Calculations on WMo₂S₂Se₄ (space group Cm) (-2.4% biaxial strain in the (001) plane) with GFN1-xTB (tight binding) (remark: doubtful: it relaxed to a cell whose proportions differ from the given one's by over 8%) yield a calculated smallest direct gap of 1.476 eV.

Calculations on C₂₈H₁₂F₄N₄O₂S₂ (space group P1̄) with HSE06+D3(BJ) yield a calculated smallest direct gap of 0.773 eV.

Calculations on CsCoS₂ (space group R3m) with DFT (r2SCAN) yield a calculated smallest direct gap of 1.405 eV.

Calculations on Be₂Zn₂STe₃ (space group R3m) (+1.12% shear strain between [11-20] and [0001]) with SCAN+rVV10 yield a calculated smallest direct gap of 1.043 eV.

Calculations on Cd₃STe₂ (space group Imm2) (on the lattice of Hg3STe2) with hybrid DFT (HSE06) yield a calculated smallest direct gap of 1.417 eV.

With B1WC, we obtain for ordered ZnSe₀.₅Te₀.₅ (space group R3m) a calculated smallest direct gap of 1.493 eV. When ZnSe0.5Te0.5 (alloy, F-43m) is measured, the band gap is 2.3 eV.

Calculations on SbAs5S3Se6 (space group Cm) (-3% uniaxial strain along [100]) with HSE06+D3(BJ) yield a calculated smallest direct gap of 0.904 eV.

With SCAN, we obtain for Sn₃Pb₃Se₂Te₄ (space group Cm) a calculated smallest direct gap of 0.309 eV.

With r2SCAN+rVV10, we obtain for tin diselenide (SnSe₂) (space group R3̄m) a calculated smallest direct gap of 1.218 eV. When SnSe2 (CdI2 type (C6), P-3m1) is measured, the smallest direct gap is 1.62 eV (direct transition, optical absorption).

With HSE06+D3(BJ), we obtain for C12H12N2Te2 (space group P-1) (at 2 GPa) a calculated smallest direct gap of 1.962 eV and a hole mass (harmonic mean over directions) of 0.932 m_e.

Calculations on In₂TaNbO₈ (space group P2) with DFT-LDA yield a calculated smallest direct gap of 3.450 eV.

With DD-PBE0, we obtain for Ba₃GeS₄ (space group P4/mmm) a calculated smallest direct gap of 1.979 eV.

With GW (G₀W₀@HSE06), we obtain for Sr₃WS₆ (space group C2/m) a calculated smallest direct gap of 1.292 eV and a median energy of the optical transitions of 2.752 eV.

With HISS+SOC, we obtain for MgPd₄O₈ (space group R3̄m) (remark: doubtful) a calculated smallest direct gap of 2.123 eV.

Calculations on Ba₄Bi₂S (space group I4/mmm) (at 4.5 GPa) with rVV10 yield a calculated smallest direct gap of 0.418 eV.

Calculations on Pb₅SnS₅Se (space group Pm) with DFT (r2SCAN) yield a calculated smallest direct gap of 0.305 eV.